Computed values

Zn4Ga (C2/m) / DFT (r2SCAN) / bandwidth of hyperbolic dispersion: 0.00 eV / interband ε_2 averaged over 800–2500 nm: 29
SrMgNi (Immm) / DFT (r2SCAN) / bandwidth of hyperbolic dispersion: 0.00 eV / interband ε_2 averaged over 800–2500 nm: 32
PdPt5P (P4/mmm) / DFT (r2SCAN) / bandwidth of hyperbolic dispersion: 0.00 eV / interband ε_2 averaged over 800–2500 nm: 44
La₂PtCu₃ (Fmmm) / DFT (r2SCAN) / bandwidth of hyperbolic dispersion: 0.00 eV / interband ε_2 averaged over 800–2500 nm: 36